Simulation summary

compound & space group & system & functional & remark & net magnetic moment [μB per atom] & experimental value \\
\hline
Mg$_3$HfTi$_2$Ag$_6$ & Cmmm, orthorhombic & -1% [100] uniaxial strain & MS-PBEl & - & 0.3 & - \\
Ti$_2$NbCo$_3$ & Amm2, orthorhombic & 10 GPa & r²SCAN & - & 0.6 & - \\
Fe$_4$Co$_4$PtNi & Amm2, orthorhombic & - & PBEsol & - & 1.7 & - \\
Co$_3$P$_2$O$_8$ & Cmce, orthorhombic & - & r²SCAN & - & 0.7 & - \\
CoPd & P4/mmm, tetragonal & - & PBEsol & - & 1.1 & CoPd (Fm-3m): saturation moment per atom 1.16 μB (extrapolated to 0 K and infinite field, magnetic induction) \\
LaY$_2$Co$_2$B$_2$C$_3$ & I4/mmm, tetragonal & - & OFR2 & - & 0.1 & - \\
Ba$_3$NiO$_4$ & R$\bar{3}$c, rhombohedral & -0.5% equibiaxial strain in (0001) & HSE06 & - & 0.2 & - \\
Sr$_2$NiO$_3$I & P4/nmm, tetragonal & - & PBEsol & - & 0.1 & - \\
Fe$_6$Ga$_2$N & P4/mmm, tetragonal & +2.4% equibiaxial strain in (001) & HSE06 & - & 1.7 & - \\
MnRu$_2$Li & Fm$\bar{3}$m, cubic & - & PBEsol+SOC & not the ground state & 0.1 & - \\
SrCaFeGeO6 & F-43m & on the lattice of SrCaFeSnO6 & PBEsol & - & 0.4 & - \\
Co$_7$In & Fm$\bar{3}$m, cubic & - & PBEsol+SOC & - & 1.3 & - \\